| crystal | symmetry | case | theory | remark | CBM effective mass [m0] |
|---|---|---|---|---|---|
| urea phase IV (CH₄N₂O) | - | P = 2 GPa | PBEsol+D3 | - | 1.63 |
| Cs₂LiNF₆ | Fm3̄m, cubic | P = 6 GPa | GLLB-SC | - | 3.47 |
| alpha-beryllium monoxide | - | [11̄00] axis strained by -3.6%, remaining dimensions unchanged | r²SCAN | - | 0.61 |
| In₄SnS₄ | Pa3̄, cubic | - | GGA-PBEsol | - | 0.16 |
| LaScAl₂O₆ | Imm2, orthorhombic | ε_biax = -0.8% in the (001) plane | vdW-DF | - | 1.74 |
| C₆H₈O₄ | P1, triclinic | P = 1 GPa | r2SCAN+D3(BJ) | doubtful | 2.38 |
| Li3TeS3F | R3m | - | r²SCAN | - | 0.46 |
| CuCd₂AlTe₄ | I4̄2m, tetragonal | - | GAM | - | 0.07 |
| YbIn₂O₄ | C2/m, monoclinic | shear strain of +3% between the [0001] and [11̄00] directions | r²SCAN | - | 0.26 |
| Hg2PbTe3 | Cmc21 | - | r²SCAN | - | 0.50 |
| CrFCl₂ | Immm, orthorhombic | ε_biax = -1% in the (001) plane | vdW-DF-C09 | doubtful | 0.99 |
| Mg3Cd3S4Se2 | P3m1 | +3% biaxial strain in the (0001) plane, other dimensions held | GLLB-SC | - | 0.22 |